At the HSE level, a Se atom occupying an O lattice site (SeO) (next to 1 Si) in HfTi2SiO8 (P2) (on 1 of 16 sublattice sites) shows a calculated widest gap in the density of states around E_F of 3.104 eV and a calculated energy of the lowest unoccupied state relative to the highest occupied state of 3.104 eV. According to GGA-PBEsol, the (100) surface of VPd5Au2 (I4/mmm) (5.9-Å-thick slab) has a density of states within about 0.2 eV of the Fermi energy of 0.978 states/eV per atom, a spin polarisation of the electronic states near the Fermi level of 34.99 % and a largest single-site spin moment (m_max) of 1.237 μB. At the r²SCAN level, neutral interstitial W (W_i) in W4C3 (R-3m) (28-atom host supercell) shows a maximum host-atom displacement of 0.378 Å. At the GGA-PBEsol level, MnOF2 (P21/c) shows a density of states within about 0.4 eV of the Fermi energy of 0.335 states/eV per atom, a spin polarisation of the electronic states near the Fermi level of 99.96 % and a largest single-site spin moment (m_max) of 3.553 μB. At the r²SCAN level, the (001) surface of MoSi2-type OsAl2 (8.3-Å-thick slab) shows a ⟨d_NN⟩ of 2.594 Å, a slab thickness d between the centres of the outermost atoms of 6.762 Å and a minimum interatomic distance of 2.590 Å. At the HSE level, HfZrCSb (P-3m1) shows a density of states within about 0.2 eV of the Fermi energy of 0.408 states/eV per atom. At the DFT-LDA level, the (010) surface of InAl4As2Sb3 (Cm) (4.3 Å film) shows a CBM depth below vacuum of 3.8 eV. At the GGA-PBEsol level, neutral Au on the In site (AuIn) in Au2Zn2In (P4/mbm) (30 atoms per supercell, pure elements as reference) shows a ΔE_f of -0.1 eV. According to PET-OMat-S (machine-learned potential), an As atom occupying a Pt lattice site (AsPt) in L10 CoPt (on 1 of 16 sublattice sites) has a ΔE_sub of 0.6 eV. At the OFR2 level, a Cd atom occupying an In lattice site (CdIn) in SrIr2In2 (I4/mmm) (on 1 of 10 sublattice sites) shows a density of states within about 0.4 eV of the Fermi energy of 0.507 states/eV per atom. At the r2SCAN+rVV10 level, the (110) surface of lanthanum monoantimonide (P4/mmm) (14.6-Å-thick slab) (remark: doubtful) shows an electron work function of 3.5 eV. According to PET-OMat-S (machine-learned potential), TaMo3W4B4 (Amm2) has a maximum zone-centre vibrational frequency of the computational cell of 566.6 cm-1. At the TM level, In7P6As (Cm) (remark: doubtful: it includes the strain energy of another functional's geometry) shows an enthalpy of formation of -0.2 eV atom⁻¹. According to GGA-PBEsol, Fe14CoSi (Cmmm) has a density of states within about 0.4 eV of the Fermi energy of 0.943 states/eV per atom, a spin polarisation of the electronic states near the Fermi level of 9.58 % and a largest single-site spin moment (m_max) of 2.307 μB. According to r2SCAN+SOC, a vanadium atom occupying a Ru lattice site in WC-type ruthenium monoboride (on 1 of 18 sublattice sites) has a density of states within about 0.4 eV of the Fermi energy of 0.344 states/eV per atom. At the AM05 level, a film with its surfaces parallel to the (100) planes of Rb2NaMnF6 (~12 Å thick) shows a largest single-site spin moment (m_max) of 3.579 μB.